Computed values

PET-MAD-S 1.6 (machine-learned potential) run on ordered Sc0.5Ga0.5N (No. 10) finished: formation energy per atom = -1.18 eV atom⁻¹
PET-MAD-S 1.6 (machine-learned potential) run on Hf2ZrTi2N5 (No. 139) finished: formation energy per atom = -1.92 eV atom⁻¹